{"compound": "Co3Ni4Rh", "space_group": "C2/m", "method": "r2SCAN", "shear modulus [GPa]": 96.5, "Young's modulus [GPa]": 253, "Poisson ratio": 0.31, "density [g/cm³]": 9.60, "hydrostatic bulk modulus [GPa]": 224, "universal anisotropy index": 0.37}
{"compound": "Ca2NiAu intermetallic", "space_group": "Amm2, No. 38", "method": "r2SCAN", "interband ε2 (3 eV)": 8.3, "interband ε2 (5 eV)": 3.2}